DFT results

Mg2BiAsO6 [Cmcm, #63], S(O) defect (4-fold site), 1 out of 24 by HISS → computed largest Eg near the Fermi energy 4.736 eV, computed electronic gap between occupied and empty levels 4.736 eV